Simulation summary

Formula, Symmetry, System, Theory, Electronic density of states near the Fermi level (within about 0.4 eV) [states/eV per atom]
NbIr, Pmma, "Hf substituting for Nb (site 1 of 2), 1 in 12", HSE06 hybrid DFT, 0.679
tetragonal La2MgCa, "P4mm, tetragonal", "neutral Ca-on-Mg antisite defect (Ca_Mg), 32-atom cell", r2SCAN meta-GGA, 1.151